Co2AlSi2 [P-3m1] by HSE -> density of states within about 0.2 eV of the Fermi level 0.209 states/eV per atom
monoclinic Fe2Pd2Ni3 [C2/m], -0.8% equibiaxial strain in (001) by PBEsol+DMFT -> largest lasting moment of a d shell in the paramagnet 2.573 μB, largest instantaneous moment of a d shell 2.786 μB
orthorhombic Ni5Cu7 [Cmmm] by SevenNet-l3i5 (machine-learned potential) -> shear modulus (Hill average) 61.34 GPa, Young's modulus (Hill average) 165.2 GPa, Poisson's ratio (Hill average) 0.346, longitudinal speed of sound in a polycrystal 5.356 km/s, transverse speed of sound in a polycrystal 2.597 km/s, elastic Debye temperature 388.0 K
tetragonal ScCu2Zn [P4/mmm], P4/mmm ordered phase, 33% dissimilar pairs by OFR2 (remark: doubtful: it includes the strain energy of another functional's geometry) -> energy relative to the Fm-3m order 82.27 meV/atom
orthorhombic Ta4Ga3Al [Pmm2], +1% axial strain in the [001] direction by r2SCAN+SOC -> density of states within about 0.2 eV of the Fermi level 0.211 states/eV per atom
cubic ZnMg3S4 [P-43m] by MACE-MPA-0 (machine-learned potential) -> volume 25.3 Å³ per atom
cubic PdSi2 [Fm-3m] by HSE -> density of states within about 0.2 eV of the Fermi level 0.237 states/eV per atom, mean Fermi velocity 9.759 10⁵ m/s
trigonal LaHfSbO6 [P312] by SevenNet-0 (machine-learned potential) -> volume 14.7 Å³ per atom
rhombohedral Ca2AuO2I [R-3m] by HSE03 -> calculated smallest direct gap 3.739 eV
trigonal AlB5N6 [P3m1] by GGA-PBEsol -> volume 6.6 Å³ per atom
tetragonal CdIn2GeP4 [I-42m] by GGA-PBEsol -> formation energy -0.16 eV per atom
HfPtS4 [P1], at 3 GPa by r2SCAN+rVV10 -> calculated band gap 0.87 eV